Computed values

Zr2Ti2C3 (010) (space group #12) (4.8 Å slab) was studied in DFT-r2SCAN, where its surface energy σ equals 3.05 J/m^2.
Within DFT-HSE06, the (11-20) surface of SrCaNI (space group R-3m) (9.6 Å film) is found to have an electron affinity χ of 2.04 eV.
A (101) film of Ti3Mo2Zn (about 9 Å thick ({310} on the underlying cubic axes)) was studied in SCAN+rVV10, where its calculated E_gap equals 0.00 eV.
Within DFT-PBEsol, a neutral Y interstitial in YCu3Al2 (space group P6/mmm) (54-atom cell) is found to have a DOS within ~0.4 eV of EF of 0.473 states/eV per atom.
Pt3Zn2 (10-11) (space group #166) (4.8 Å slab) was studied in DFT-HSE06 (remark: doubtful: it includes the strain energy of another functional's geometry), where its surface energy σ equals 1.74 J/m^2.
Ag3CuZn12 (space group P4/mmm) was studied in optPBE-vdW, where its DOS within ~0.4 eV of EF equals 0.288 states/eV per atom.
The (001) surface of MoCoNi2 (space group Cmcm) (8.3 Å film) was studied in r²SCAN+rVV10, where its surface energy σ equals 2.85 J/m^2.
Hf5TiN5 (space group #12) was studied in HSEsol, where its calculated E_gap equals 0.00 eV.
Within DFT-PBEsol, HgZnSeTe (space group Pmn21) is found to have a DOS within ~0.2 eV of EF of 0.019 states/eV per atom.
Within r²SCAN+SOC, a Rb atom occupying a Ba lattice site in BaAuGe (space group #194) (12.5% Rb substitution) is found to have a DOS within ~0.4 eV of EF of 0.646 states/eV per atom.
Ag substituting for Pd (15-fold site) in V3Pd4 (space group Cmmm) (1 in 16) was studied in SevenNet-0 (machine-learned potential), where its substitution energy equals 0.85 eV.
A Ga atom occupying a Zn lattice site (site 3 of 3) in MgZn3O4 (space group #9) (sublattice concentration 1/12) was studied in SG4 (remark: doubtful: it includes the strain energy of another functional's geometry), where its substitution energy equals -0.27 eV.
Within DFT-PBEsol, the (110) surface of MnCu2In (space group Fm-3m) (8.6 Å film) is found to have a DOS within ~0.2 eV of EF of 0.489 states/eV per atom and a maximum local spin moment of 3.949 μB.
Within DFT-PBEsol, a neutral Hf monovacancy in HfZnGa2 (space group #123) (32-atom cell, μi = μi(pure element)) is found to have a formation enthalpy of 2.00 eV.
Within mBJ, Lu substituting for Sc in LiScAuAl (space group F-43m) (1 in 8) is found to have a calculated widest band gap in the vicinity of the Fermi level of 0.489 eV and a calculated energy of the lowest unoccupied state relative to the highest occupied state of 0.489 eV.
A Re atom occupying a Mn lattice site in Cu4MnTe4 (space group #121) (sublattice concentration 1/4) was studied in PET-OMat-S (machine-learned potential), where its substitution energy equals 2.15 eV.